First-principles data

Compound  Symmetry  System  Functional  Result  lab value
tetragonal Pt$_3$Cu$_2$  P4/m  -  r²SCAN  lattice parameter a 6.118 Å; c-axis length 3.717 Å  -
HfZr2Ru3  P-3m1  -  r²SCAN  lattice parameter a 4.592 Å; c-axis length 11.26 Å; ρ$_{calc}$ 10.72 g/cm³; mean nearest-neighbour distance 2.807 Å; closest atom–atom distance 2.801 Å  -
orthorhombic In$_4$GaB$_2$As$_7$  Imm2  Ge on the In site (Ge$_{In}$) (site 2 of 2), 1 in 8  r²SCAN  lattice parameter a 3.944 Å; unit-cell edge length b 28.48 Å; c-axis length 5.633 Å; average distance from the dopant site to its 4 nearest neighbors 2.507 Å; ΔV/V (per-atom volumes) -0.962 %  -
orthorhombic MgLa$_2$Zn$_3$Ga$_4$  C222  Si on the Ga site (Si$_{Ga}$) (site 2 of 3), 1 in 12  r²SCAN  lattice parameter a 6.133 Å; unit-cell edge length b 6.141 Å; c-axis length 10.72 Å; average distance from the dopant site to its 4 nearest neighbors 2.538 Å; ΔV/V (per-atom volumes) -0.363 %  -
Nb5B2P  I4/mcm  -  r²SCAN  lattice parameter a 6.205 Å; c-axis length 11.53 Å  -
trigonal InSiTe$_3$  P$\bar{3}$1m  Cu on the In site (Cu$_{In}$), 1 in 6  r2SCAN+rVV10  lattice parameter a 7.015 Å; c-axis length 7.200 Å; average distance from the dopant site to its 6 nearest neighbors 2.840 Å; ΔV/V (per-atom volumes) -2.192 %  -
orthorhombic GdSI  Pmmn  -  rVV10  lattice parameter a 4.269 Å; unit-cell edge length b 5.424 Å; c-axis length 9.039 Å; ρ$_{calc}$ 5.018 g/cm³; mean nearest-neighbour distance 2.868 Å; average layer-to-layer distance 9.039 Å  GdSI (hexagonal, P-6): density = 4.98 g/cm³ (X-ray density)
tetragonal CsKNa$_2$Te$_2$  P4mm  -  r²SCAN  lattice parameter a 5.209 Å; c-axis length 8.448 Å  -
rhombohedral GeBi$_2$Te$_4$  R$\bar{3}$m  -  r2SCAN+rVV10  lattice parameter a 4.333 Å; c-axis length 41.97 Å  a = 4.322 Å (trigonal)
orthorhombic Ca$_2$MnNi$_3$As$_4$  C222  -  r²SCAN  lattice parameter a 5.850 Å; unit-cell edge length b 5.852 Å; c-axis length 9.847 Å  -
orthorhombic FeAl$_6$  Cmcm  Sc on the Al site (Sc$_{Al}$) (site 2 of 3), 1 in 24  r²SCAN  lattice parameter a 7.425 Å; unit-cell edge length b 6.495 Å; c-axis length 8.660 Å; average distance from the dopant site to its 11 nearest neighbors 2.834 Å; ΔV/V (per-atom volumes) 1.683 %  -
Mg2Ga3AlO8  C2/m  -  r²SCAN  lattice parameter a 10.04 Å; unit-cell edge length b 5.769 Å; c-axis length 5.846 Å  -
tetragonal Pt$_5$TlAs  P4/mmm  -  r²SCAN  lattice parameter a 4.040 Å; c-axis length 7.202 Å  -
K2PdZn2Cl8  C2/m  -  GGA-PBEsol  lattice parameter a 11.66 Å; unit-cell edge length b 6.534 Å; c-axis length 10.79 Å; ρ$_{calc}$ 2.711 g/cm³; mean nearest-neighbour distance 2.355 Å; interaxial angle β in the conventional cell 116.7 degrees  -
Cu3Au-type PtNi$_3$  -  -  r²SCAN  lattice parameter a 3.625 Å  a = 3.67 Å (cP4)
hexagonal V$_4$ZnGeC$_2$  P$\bar{6}$m2  S on the C site (S$_{C}$), 1 in 8  r²SCAN  lattice parameter a 3.001 Å; c-axis length 12.47 Å; average distance from the dopant site to its 6 nearest neighbors 2.178 Å; ΔV/V (per-atom volumes) 2.884 %  -
triclinic Eu$_2$CoS$_2$Te$_2$O$_{14}$  P$\bar{1}$  -  GGA-PBEsol  lattice parameter a 5.327 Å; unit-cell edge length b 7.797 Å; c-axis length 8.021 Å  -
tetragonal Fe$_3$Al$_4$  I4/mmm  Zn on the Fe site (Zn$_{Fe}$) (9-fold site), 1 in 15  GGA-PBEsol  lattice parameter a 2.991 Å; c-axis length 19.61 Å; average distance from the dopant site to its 9 nearest neighbors 2.544 Å; ΔV/V (per-atom volumes) 1.129 %  -
trigonal W$_2$Mo$_2$STe$_7$  P3m1  Cr on the W site (Cr$_{W}$) (next to 6 Te), 1 in 6  r2SCAN+rVV10  lattice parameter a 3.484 Å; c-axis length 27.95 Å; average distance from the dopant site to its 6 nearest neighbors 2.636 Å; ΔV/V (per-atom volumes) -0.453 %  -
orthorhombic TaVO$_5$  Pnma  Ir on the vanadium site (Ir$_{V}$), 1 in 4  r²SCAN  lattice parameter a 11.85 Å; unit-cell edge length b 5.615 Å; c-axis length 6.900 Å; average distance from the dopant site to its 4 nearest neighbors 1.820 Å; ΔV/V (per-atom volumes) -0.430 %  -
hexagonal Te$_2$Se  P6$_3$mc  -  r2SCAN+D3(BJ)  lattice parameter a 4.073 Å; c-axis length 12.68 Å; ρ$_{calc}$ 6.090 g/cm³; mean nearest-neighbour distance 2.901 Å; average layer-to-layer distance 6.341 Å  -
cubic Sr$_2$ZrGeO$_6$  Fm$\bar{3}$m  Sn on the Ge site (Sn$_{Ge}$), 1 in 4  r²SCAN  lattice parameter a 8.001 Å; average distance from the dopant site to its 6 nearest neighbors 1.995 Å; ΔV/V (per-atom volumes) 2.916 %  -
HfTa2Nb2C5  C2/m  Ge substituting for C (next to 1 Hf, 2 Nb and 3 Ta), 1 in 15  r²SCAN  lattice parameter a 10.19 Å; unit-cell edge length b 4.556 Å; c-axis length 7.211 Å; average distance from the dopant site to its 6 nearest neighbors 2.467 Å; ΔV/V (per-atom volumes) 3.831 %  -
rhombohedral Sr$_3$MgY$_3$S$_8$  R$\bar{3}$m  -  r²SCAN  lattice parameter a 7.957 Å; c-axis length 20.43 Å  -
tetragonal Mg$_2$LaInSi  I4mm  Zn on the Mg site (Zn$_{Mg}$), 1 in 10  r²SCAN  lattice parameter a 4.445 Å; c-axis length 11.93 Å; average distance from the dopant site to its 8 nearest neighbors 2.925 Å; ΔV/V (per-atom volumes) -1.357 %  -
orthorhombic Al$_8$P$_6$AsSb  Amm2  -  r²SCAN  lattice parameter a 7.903 Å; unit-cell edge length b 7.907 Å; c-axis length 11.17 Å  -
tetragonal Fe$_6$Co$_4$PtNi  P4mm  Al on the Co site (Al$_{Co}$) (site 3 of 4), 25% Al  r²SCAN  lattice parameter a 2.752 Å; c-axis length 19.11 Å; average distance from the dopant site to its 8 nearest neighbors 2.592 Å; ΔV/V (per-atom volumes) 1.481 %  -
rhombohedral RbYIn$_2$Cl$_6$  R3  S on the Cl site (S$_{Cl}$) (site 2 of 2), 1 in 24  GGA-PBEsol  lattice parameter a 7.590 Å; c-axis length 19.76 Å; ΔV/V (per-atom volumes) -1.521 %  -
L12 Fe$_3$Ge  -  Ta on the Fe site (Ta$_{Fe}$), 1 in 24  r²SCAN  lattice parameter a 3.688 Å; average distance from the dopant site to its 12 nearest neighbors 2.673 Å; ΔV/V (per-atom volumes) 1.767 %  -
Cd3Hg2Se4Te  P1  -  r²SCAN  lattice parameter a 4.417 Å; unit-cell edge length b 6.212 Å; c-axis length 11.67 Å  -
Fe2NiTe2  -  Co substituting for Fe in a sheet, 1 in 8  GGA-PBEsol  lattice parameter a 4.535 Å; unit-cell edge length b 5.926 Å; height difference Δz between the highest and lowest atoms 3.751 Å; ⟨d$_{NN}$⟩ at the dopant site 2.254 Å; relative change in area per atom -0.525 %  -
chalcopyrite CdSiAs$_2$  -  Ru on the Si site (Ru$_{Si}$), 1 in 8  r²SCAN  lattice parameter a 5.914 Å; c-axis length 10.98 Å; average distance from the dopant site to its 4 nearest neighbors 2.353 Å; ΔV/V (per-atom volumes) 0.140 %  -